First-principles data

r2SCAN on HSE06 geometries gives interstitial N in bixbyite In2O3 [Ia-3] (charge +2, spin 1/2, about C1 symmetry, nucleus: In with 6 O at 2.09 to 2.27 Å, 2.6 Å from the atom with the most spin) (remark: the isotropic part lacks core polarization) an isotropic hyperfine coupling constant a_iso for ¹¹⁵In of 104 MHz and a ¹¹⁵In dipolar hyperfine coupling T (A∥ = A_iso + 2T) of 3.24 MHz.